1. β-Ga2O3 (C2/m), Li on Ga's site next to Zn on Ga's site, charge 0, spin 1/2, on the Ga site with 4 O at a mean 1.84 Å and the Ga site with 4 O at a mean 1.84 Å, about C1 symmetry, nucleus: O with 2 Ga at 1.85 to 1.96 Å and 1 Zn at 1.94 Å, 2.28 Å from the atom with the most spin: DFT-HSE06 smallest-magnitude principal value of the ¹⁷O hyperfine tensor -27.3 MHz, ¹⁷O A-tensor eigenvalue of intermediate magnitude -27.4 MHz, largest-magnitude principal value of the ¹⁷O hyperfine tensor -188 MHz, core-polarization contribution to the ¹⁷O isotropic hyperfine coupling constant 45.6 MHz